Calculated properties

DFT-PBEsol predicts that HfTaMoRu in P4mm has an electron-phonon resistivity at 300 K of 14.7 uOhm cm.

DFT-r2SCAN predicts that Ru₂AuAl₃ in P4/mmm (constrained to the Ru₂CuAl₃ lattice) has an electron-phonon resistivity at 300 K of 5.2 uOhm cm.